Calculated properties

- Li2MgCl4 [Cmmm]: WC bulk modulus 25 GPa
- CdZnPb2Bi4 [I-4]: DFT-LDA volume 35.3 Å³/atom
- In2Si [I4/mcm]: HSEsol calculated band gap 0.00 eV
- CaZnAl [P-62m]: r2SCAN meta-GGA density of states within about 0.2 eV of the Fermi level 0.405 states/eV per atom
- ZrVI6 [P-31m]: rVV10 (remark: not the ground state) volume 37.2 Å³/atom
- La2Co2I [P-6m2]: r2SCAN meta-GGA calculated band gap 0.00 eV
- Ba5Te3SSe [Cm], sheared by +1.8% between the [001] and [010] axes: HSE06 hybrid DFT lowest optical phonon at the zone centre (negative if imaginary) 44.88 cm⁻¹
- ZnGePSb [Cc]: HSE06 hybrid DFT calculated band gap 1.21 eV